Simulation summary

compound & functional & remark & result \\
\hline
Ga$_{0.8125}$In$_{0.1875}$N/Ga$_{0.9375}$Al$_{0.0625}$N heterojunction (substrate: GaN(0001)) & HSE06 + spin-orbit coupling & this method failed a lab check: barrier for holes & hole barrier from the first layer into the second 0.255 eV \\
GaN/In0.375Al0.625N on GaN(0001) & HSE06 + spin-orbit coupling & this method failed a lab check: barrier for holes & hole barrier from the first layer into the second 0.105 eV \\
Sn$_{0.09375}$Si$_{0.90625}$/Ge heterojunction (substrate: Si(001)) & HSE06 + spin-orbit coupling & the electron barrier from the first layer into the second missed its lab check & hole barrier from the first layer into the second -0.737 eV \\
Al$_{0.6875}$In$_{0.3125}$N/Ga$_{0.75}$Al$_{0.25}$N heterojunction (substrate: GaN(0001)) & HSE06 + spin-orbit coupling & this method failed a lab check: barrier for holes & hole barrier from the first layer into the second -0.006 eV \\
Sn$_{0.09375}$Si$_{0.90625}$/Ge$_{0.9375}$Si$_{0.0625}$ heterojunction (substrate: Ge(001)) & HSE06 + spin-orbit coupling & the electron barrier from the first layer into the second missed its lab check & hole barrier from the first layer into the second -0.442 eV; calculated first layer's gap 0.662 eV \\
Al0.625Ga0.375N/AlN on AlN(0001) & HSE06 + spin-orbit coupling & this method failed a lab check: barrier for holes & hole barrier from the first layer into the second 0.233 eV \\
In0.0625Ga0.9375N/In0.375Al0.625N on In0.375Al0.625N(0001) & HSE06 + spin-orbit coupling & this method failed a lab check: barrier for holes & hole barrier from the first layer into the second 0.229 eV \\
Ga$_{0.9375}$Al$_{0.0625}$N/In$_{0.125}$Al$_{0.375}$Ga$_{0.5}$N heterojunction (substrate: GaN(0001)) & HSE06 + spin-orbit coupling & this method failed a lab check: barrier for holes & hole barrier from the first layer into the second 0.123 eV \\
InSb0.875As0.125/Ga0.4375In0.5625Sb heterojunction (substrate: Ga0.4375In0.5625Sb(110)) & HSE06 + spin-orbit coupling & - & hole barrier from the first layer into the second 0.054 eV; calculated first layer's gap 0.064 eV \\
Ga$_{0.8125}$Al$_{0.1875}$N/Al$_{0.6875}$In$_{0.3125}$N heterojunction (substrate: GaN(10$\bar{1}$0)) & HSE06 + spin-orbit coupling & this method failed a lab check: barrier for holes & hole barrier from the first layer into the second 0.101 eV \\
Ga$_{0.5}$Al$_{0.5}$N/In$_{0.125}$Al$_{0.125}$Ga$_{0.75}$N heterojunction (substrate: GaN(0001)) & HSE06 + spin-orbit coupling & this method failed a lab check: barrier for holes & hole barrier from the first layer into the second -0.334 eV \\
InAs/In$_{0.875}$Ga$_{0.125}$P$_{0.625}$Sb$_{0.375}$ heterojunction (substrate: InP(001)) & HSE06 + spin-orbit coupling & - & hole barrier from the first layer into the second -0.246 eV; calculated second layer's gap 0.569 eV \\